* Sn2GeSe6 [R-3]: r2SCAN+D3(BJ) mean electron effective mass 0.33 m_e
* Sr$_5$AsP$_7$ [Cm, monoclinic]: r2SCAN+D4 mean electron effective mass 0.44 m_e
* PbZn4SSe4 [R3m]: LDA mean electron effective mass 0.81 m_e
* ZnCa$_2$O$_3$ [P$\bar{3}$m1, trigonal]: r²SCAN mean electron effective mass 0.40 m_e
* BaGa2SiN4 [I-42m]: r²SCAN mean electron effective mass 0.17 m_e
* Ge$_5$S$_2$Se$_2$Te [R3m, rhombohedral]: PBEsol (remark: doubtful: it relaxed to a cell whose proportions differ from the given one's by over 8%) mean electron effective mass 0.13 m_e
* AlLiTe$_2$O$_8$ [C2/m, monoclinic]: r2SCAN+D3(BJ) mean electron effective mass 0.45 m_e
* CuLi$_4$AsBrCl [Imm2, orthorhombic]: PBEsol mean electron effective mass 0.59 m_e
* Zn$_4$CdTe$_5$ [R3m, rhombohedral]: r²SCAN mean electron effective mass 0.11 m_e
* Al$_2$TeSBr$_2$ [P$\bar{1}$, triclinic]: LDA (remark: doubtful) mean electron effective mass 0.48 m_e
* Ba2Ac2O4IBr [Amm2]: PBEsol mean electron effective mass 0.37 m_e
* BeMgZn2Te4 [P-42m]: PBEsol mean electron effective mass 0.15 m_e
* Al$_3$Co$_3$V$_2$NbLi$_3$ [Imm2, orthorhombic]: PBEsol (remark: doubtful: the gap is so narrow that the bands may be inverted) mean electron effective mass 0.43 m_e
* IrCaLiH$_6$ [F$\bar{4}$3m, cubic]: r²SCAN mean electron effective mass 0.51 m_e
* Ba4Tl3InSb4 [Cm]: r²SCAN (remark: doubtful) mean electron effective mass 0.48 m_e
* NaBaCaAgBr6 [R3]: rev-vdW-DF2 mean electron effective mass 0.35 m_e